Computed values

DFT (r2SCAN) predicts that monoclinic BaIn2Sn [P21/m] has an interband contribution to ε_2 at 3 eV of 15 and an interband contribution to ε_2 at 5 eV of 4.7.

r2SCAN+rVV10 predicts that rhombohedral Sr2RhP [R3m] has an interband contribution to ε_2 at 0.5 eV of 60, an interband contribution to ε_2 at 0.75 eV of 22, an interband contribution to ε_2 at 1 eV of 20, an interband contribution to ε_2 at 1.25 eV of 12, an interband contribution to ε_2 at 1.5 eV of 7.1 and an interband contribution to ε_2 at 2 eV of 5.0.

DFT (r2SCAN) predicts that tetragonal ZrNi5Si [P4/mmm] has an interband contribution to ε_2 at 3 eV of 16 and an interband contribution to ε_2 at 5 eV of 10.

DFT (r2SCAN) gives rhombohedral Sc4IrCu2Ga [R-3m] an interband contribution to ε_2 at 3 eV of 10 and an interband contribution to ε_2 at 5 eV of 13.

r2SCAN+rVV10 predicts that rhombohedral Ti3TaS8 [R-3m] has an interband contribution to ε_2 at 3 eV of 3.3 and an interband contribution to ε_2 at 5 eV of 8.7.

DFT (r2SCAN) predicts that CaZn17Al [R3m] has an interband contribution to ε_2 at 3 eV of 11 and an interband contribution to ε_2 at 5 eV of 2.9.

DFT (r2SCAN) predicts that hexagonal Sc6FeSn2 [P-62m] has an interband contribution to ε_2 at 3 eV of 9.8 and an interband contribution to ε_2 at 5 eV of 6.7.

r2SCAN+rVV10 predicts that tetragonal UNI [P4/nmm] has an interband contribution to ε_2 at 3 eV of 2.3 and an interband contribution to ε_2 at 5 eV of 5.9.

DFT (r2SCAN) predicts that hexagonal NbNiP2 [P63/mmc] has an interband contribution to ε_2 at 0.5 eV of 18, an interband contribution to ε_2 at 0.75 eV of 24, an interband contribution to ε_2 at 1 eV of 18, an interband contribution to ε_2 at 1.25 eV of 18, an interband contribution to ε_2 at 1.5 eV of 19 and an interband contribution to ε_2 at 2 eV of 18.

DFT (r2SCAN) predicts that trigonal Y3Pt2 [P-3m1] has an interband contribution to ε_2 at 3 eV of 6.6 and an interband contribution to ε_2 at 5 eV of 11.

DFT (r2SCAN) predicts that Ti3Ni5 [P4/mmm] has an interband contribution to ε_2 at 3 eV of 31 and an interband contribution to ε_2 at 5 eV of 10.

DFT (r2SCAN) predicts that Ca3Au2Zn [P4/mmm] has an interband contribution to ε_2 at 0.5 eV of 28, an interband contribution to ε_2 at 0.75 eV of 15, an interband contribution to ε_2 at 1 eV of 6.5, an interband contribution to ε_2 at 1.25 eV of 4.3, an interband contribution to ε_2 at 1.5 eV of 3.7 and an interband contribution to ε_2 at 2 eV of 3.1.